Calculated properties

Within PBE, LaAl3Ge in I4mm, #107 is found to have a ΔH_f of -0.39 eV/atom.